Computed values

At the RPBE//rev-vdW-DF2 level, the reaction Ru(C2H5)Cp(CO)2* + O* → Ru(C2H5)Cp(CO)* + CO2* on Ru(0001) precovered with 7.5 O per nm² (1.59 nm² cell) (remark: an adsorbed state may be short-lived; the barrier may be far too high, as the path may not begin at the reactant's lowest pose; the barrier may be too low, as DFT didn't follow the whole path) shows an activation barrier from the separately adsorbed reactants of 2.28 eV.

According to rev-vdW-DF2, substitutional Sb on the Hf site in freestanding 1T-HfS₂ monolayer (remark: not checked against measurements) has a formation energy when neutral (from solid Sb and hcp Hf) of 4.81 eV.

According to r2SCAN, the bound Br–vacancy pair, with the vacancy on the Ni site, in orthorhombic Ni₂Si in No. 62 (Br in V_Ni at the preferred Ni site, CN = 9 Ni + 1 Si, one Si shifted from its lattice site to an Ni site) has a Bader charge of Br of -0.42 e and a Bader volume of Br of 15.4 Å³.

According to DD-PBE0 on HSE06 geometries, Al on Ga's site next to Cd on Ga's site in wurtzite GaN in P63mc (charge 0, spin 1/2, about Cs symmetry, nucleus: N with 3 Ga at 1.90 to 1.92 Å and 1 Cd at 2.14 Å, 3.55 Å from the atom with the most spin, mean of 2 alike) has an isotropic ¹⁴N hyperfine coupling a of 1.46 MHz, an axial ¹⁴N hyperfine coupling b (A∥ = a + 2b) of 3.03 MHz, a quadrupole coupling eQVzz/h of ¹⁴N of -0.73 MHz and a net spin on the atom (in its Voronoi cell) of 0.055 electrons.

At the B3LYP-D4/C-PCM level, the third transition state in the aqueous cleavage of the Si-O bond of SiF3-OGa(OH)2(H2O) (a cluster model of a silicate of Ga) by OH⁻ (3 further explicit waters, etchant at 1 mol/L, associative path; at this point: H transfer) shows a Si-O distance (bond to the leaving group) of 1.676 Å and a magnitude of the imaginary frequency of 595 cm-1.

At the BEEF-vdW on rev-vdW-DF2 geometries level, an ordered monolayer of the thiol C4H10S (R-SH → RS* + ½ H2, R = butyl) on bare (110)-oriented niobium surface (remark: this kind of calculation missed its lab check) shows a packing density with the lowest energy per molecule (out of 3.72, 4.34 and 5.21) of 3.72 molecules/nm².

At the HSE06 on r2SCAN geometries level, an H atom (neighbours Ga at 1.67 Å (which has 3 O), Ga at 1.71 Å (4 O); nearest O at 2.59 and 2.73 Å) at an O vacancy holding one H (charge +1; as H on metal; the missing O was bonded to 3 Ga; nearest metals Ga at 1.7 Å, Ga at 1.9 Å, Ga at 2.4 Å, Ga at 3.6 Å and Ga at 3.8 Å) in amorphous 1:4:1 indium-gallium-zinc oxide (remark: such values missed their lab check, which had only other elements; a learned potential made the glass) shows a quadrupole coupling C_Q of ²H of 0.082 MHz and a field-gradient asymmetry η of 0.24.

At the rev-vdW-DF2 level, the SiH₃Cl* → SiH₃* + Cl* step on Co/Si-terminated CoSi(100) carrying 2.6 preadsorbed acetylacetonate (acac) ligands per nm² (1.56 nm² cell, acac: acetylacetonate) (remark: not checked against measurements) shows a reaction energy (each species adsorbed separately) of -0.14 eV.

At the RPBE on rescaled r2SCAN geometries level, the substitutional Co-Mn pair (both on Cu sites) in cubic Cu in No. 225 (108-site supercell, 3.57 Å apart on lattice sites 3.57 Å apart, 4 shared host neighbours, parallel moments) (remark: the same calculation in r2SCAN missed its lab check on indium's pairs in Cu and Ag) shows a binding energy (positive if they attract) of 0.034 eV.

At the r2SCAN level, an O atom (of a hydroxyl; neighbours Ga at 1.86 Å (which has 5 O), Ga at 1.93 Å (5 O); H at 0.994 Å; 0.99 Å from the defect) at interstitial H (charge -1; as a hydroxyl; nearest metals Ga at 2.4 Å, Ga at 2.4 Å, Ga at 2.7 Å, Zn at 2.8 Å and Ga at 3.1 Å) in gallium zinc oxide (amorphous, 2 Ga per 1 Zn) (remark: not checked against measurements; a learned potential made the glass; metals trap two of the electrons; includes a lasting rearrangement of the glass; without the cell's charged background, about 0.2 eV higher per unit of positive charge; with the core hole its sign may differ) shows an initial-state O 1s binding-energy shift (relative to its element's mean in the defect-free film) of 0.51 eV and an initial-state O 1s binding-energy shift (relative to the same atom without the defect) of 0.98 eV.

According to PBEsol, the band of the rock of CH3 bonded to N (the 2nd highest in wavenumber of 4 such; one mode per cell) at the reacting site after the step N-H* + Hf(NMe2)4 → N-Hf(NMe2)3* + HNMe2 on amorphous Si₃N₄ with 4.3 NH₂/nm² and 4.3 NH/nm² (computational cell 1.2 nm² in area) (remark: not checked against measurements; one small patch, and a learned potential made the glass; the product may have lower forms; rough, from few k-points) has an infrared intensity (per cell, summed over both in-plane directions) of 6.1 km/mol.

According to RPBE//rev-vdW-DF2, Ir(hfac)(CO)₂* → Ir(CF₃C(O)CC(CF₃)O)(CO)₂* + H* on Ir(111) with 23.0 B atoms nm⁻² preadsorbed (1.61 nm² cell, hfac: hexafluoroacetylacetonate) (remark: the surface itself rearranges; the layer rearranges into a higher form than its reference, and a lower one may exist; the layer has a lower arrangement that the search missed; the search may have missed a lower arrangement of the layer) has an activation barrier from the adsorbed reactant of 1.95 eV.

At the r2SCAN (VASP) level, Cu interstitial at the (111) coherent twin boundary in cubic BAs in No. 216 (rotation-type twin, total supercell charge +1) shows a Bader charge of Cu (on the lowest site in the fault) of 0.4 e, a shortest Cu-B distance (on the lowest site in the fault) of 2.124 Å, a Bader charge of Cu (far from the fault) of 0.4 e and a shortest Cu-B distance (far from the fault) of 2.134 Å.

According to B3LYP-D4/C-PCM, the second transition state in the aqueous cleavage of the Si-N bond of SiF2-NH in the ring SiF2NH(SiH2NH) (a cluster model of silicon nitride) by OH⁻ (3 further explicit waters, etchant at 1 mol/L, associative path; at this point: Si-N breaks and 2 H transfers) has a Si-N distance (bond to the leaving group) of 1.972 Å and a magnitude of the imaginary frequency of 1050 cm-1.

According to optB88-vdW//rev-vdW-DF2, the reaction Ti(C6H6)2* → Ti(cyclo[CCHCHCHCHCH])(C6H6)* + H* on Si-terminated C54-TiSi2(111) precovered with 13.2 H per nm² (1.82 nm² cell) (remark: the same calculation in rev-vdW-DF2 missed its lab check on clean surfaces' barriers; the layer has a lower arrangement that the search missed; the surface itself rearranges; counts from the reactant's rearranged layer; the search may have missed a lower arrangement of the layer; may include a further rebuilding of the surface; any barrier to entering the layer is left out) has an energy of the transition state relative to the gas-phase reactant of 0.08 eV.

According to PBEsol ΔSCF on r2SCAN+rVV10 geometries, a surface O atom (bonded to Hf, and to Mo of the adsorbate; 0.7 Å above the adsorbate-free surface's top heavy atom) beside reacted MoF6 (split into F5Mo (on O) and F (on Hf)) on aminated m-HfO₂(001) with 3.8 bridging NH₂/nm² and 3.8 bridging OH/nm² (coverage 0.95 × 10¹⁴ cm⁻²) (remark: its lab check passed, but had no case like this; the surface is metastable, as it has a lower form; other products may be lower; less sure, as electrons probably drifted into a level that the hole pulls down) has a core-level O 1s binding energy (from the vacuum level of the adsorbate-free surface, calibrated to one measured line) of 535.86 eV and a core-level O 1s binding-energy shift (relative to the substrate's own line) of 1.05 eV.

According to r2SCAN, a Zn atom (bonded to 4 O at 1.94 to 2.11 Å) in gallium zinc oxide (amorphous, 1 Ga per 1 Zn) (quenched structure 3, no defects) (remark: such values missed their lab check; a learned potential made the glass; the sign means little, as η is near 1) has a quadrupole coupling C_Q of ⁶⁷Zn of 28.4 MHz and a field-gradient asymmetry η of 0.97.

At the PBEsol ΔSCF on r2SCAN+rVV10 geometries level, a Zr atom (bonded to 3 N, H and 5 C, and to O of the surface) of intact adsorbed ZrCp(NMe2)3 on pristine monoclinic ZrO₂(1̄11) (coverage 0.75 × 10¹⁴ cm⁻²) (remark: its lab check passed, but had no case like this; less sure for a transition metal in a compound) shows a core-level Zr 3d5/2 binding-energy shift (relative to the substrate's own line) of 0.11 eV.

At the DD-r2SCAN level, N on the O site in zircon-type HfSiO₄ (spin state with total moment 1 μB for defect charge +2 and 0 μB for defect charge +1, metastable form of the defect at charge +2) (remark: one charge is never the lowest (negative U); the same atoms are lower as another defect; the spin is unsure) shows a mass-weighted displacement ΔQ between the charge states (+2/+1) of 2.63 amu^½ Å and a largest displacement of an atom between the charge states (+2/+1) of 0.22 Å.

According to DD-PBE0 on HSE06 geometries, a Be-vacancy complex in diamond (C) (charge +1, spin 1/2, about Cs symmetry, nucleus: C with 4 C at 1.54 to 1.57 Å, 2.44 Å from the atom with the most spin) (remark: may not be the lowest state of this charge) has an isotropic ¹³C hyperfine coupling a of 11.4 MHz, an axial ¹³C hyperfine coupling b (A∥ = a + 2b) of 2.50 MHz and a net spin on the atom (in its Voronoi cell) of 0.019 electrons.

According to r2SCAN+rVV10, an isolated Al adatom on Ta(110) under 3% biaxial compressive strain has a distance to the nearest Ta atom (at the easiest hop's saddle) of 2.63 Å, a height above the clean surface's outermost atom (at the easiest hop's saddle) of 2.10 Å, a Bader charge (at the easiest hop's saddle) of 0.15 e and a magnitude of its Hirshfeld spin moment (at the easiest hop's saddle) of 0.00 μB.

At the r2SCAN level, tetragonal SiO₂ in No. 92 (tetragonal α-cristobalite, [001] tension, other five stress components relaxed) (remark: past the first instability in r2SCAN) shows a strain energy (at 45% tensile strain) of 762.0 meV/atom, a strain energy (at 47.5% tensile strain) of 869.2 meV/atom, a strain energy (at 50% tensile strain) of 982.7 meV/atom and a strain energy (at 51.2% tensile strain) of 1041.7 meV/atom.

According to PBEsol, BaTiO₃ perovskite, 2 Ba replaced by K and 2 Ti replaced by Nb, 8 formula units (SG Cm, 1 SQS, stress = 0, pseudocubic a ≤ b ≤ c) (remark: not checked against measurements; the cell is polar, so this may be a frozen ferroelectric's response; includes local shifts around the defects) has an ionic polarization from formal charges of 19.7 μC/cm².

At the LDA level, wz-AlN:Zn,Hf with 8.33% Zn and 8.33% Hf as percentages of all cation sites ((0001) thin film, in-plane biaxial strain -2%, one Al₄₀Zn₄Hf₄N₄₈ quasirandom supercell, homogeneous ferroelectric switching along the path through the planar h-BN-like configuration) (remark: the same calculation in r2SCAN+rVV10 missed its lab check; real films switch at far lower fields) shows an intrinsic coercive field from the path's steepest slope (forward) of 39.4 MV/cm and an intrinsic coercive field from the path's steepest slope (backward) of 39.2 MV/cm.